Simulation summary

Calculations on gaseous Sn(OH)(dmamp)⁻ (doublet, rearranged, anion of: (1-dimethylamino-2-methyl-2-propoxo)(hydroxo)tin) with ωB97X-D3(BJ) yield a q_Hirshfeld(Sn) of -0.12 e and a Hirshfeld Nα − Nβ for the Sn atom of 0.86.
Calculations on an O atom (neighbours Ga at 1.80 Å (which has 4 O), Ga at 1.92 Å (6 O), Ga at 1.93 Å (5 O)) in a-InGaZnO (In:Ga:Zn = 1:4:1) (defect-free, quenched sample 2) with LAK ΔSCF on r2SCAN geometries (remark: not checked against measurements; a learned potential made the glass) yield an O 1s XPS binding energy shift vs. the mean over O atoms in the defect-free film of -0.43 eV.